We ran r²SCAN on an O atom (bonded to 2 In and 2 Ga; to 1 In and 2 Ga without the defect; 2.62 Å from the defect) at an O vacancy with one H 2.6 Å away (charge -1; as H on metal; the missing O was bonded to 1 In and 2 Ga; the metals nearest to the vacant site are Ga at 1.4 Å, In at 1.9 Å, Ga at 2.1 Å, Zn at 3.1 Å and Ga at 3.4 Å) in amorphous indium gallium zinc oxide with an atomic ratio of In:Ga:Zn = 1:4:1 (remark: not checked against measurements; a learned potential made the glass; metals trap two of the electrons, and in HSE06 such forms are almost never as stable as charge +1; without the cell's charged background, about 0.2 eV higher per unit of positive charge; with the core hole its sign may differ) and found that its ΔE_B(O 1s, initial state) with respect to the pristine-film O average is -0.44 eV and its initial-state O 1s core-level binding energy shift relative to the same atom in the defect-free structure is -0.22 eV.

When an O atom (bonded to 4 In; 3.04 Å from the defect) at an O vacancy (charge +2; the missing O was bonded to 3 In; nearest metals In at 2.2 Å, In at 2.4 Å, In at 2.7 Å, Zn at 2.9 Å and In at 3.4 Å) in amorphous In-Zn oxide (In:Zn = 5:1) is calculated with r²SCAN (remark: not checked against measurements; a learned potential made the glass; without the cell's charged background, about 0.2 eV higher per unit of positive charge; with the core hole its sign may differ), the ΔE_B(O 1s, initial state) with respect to the pristine-film O average is 0.66 eV and the initial-state O 1s core-level binding energy shift relative to the same atom in the defect-free structure is 0.20 eV.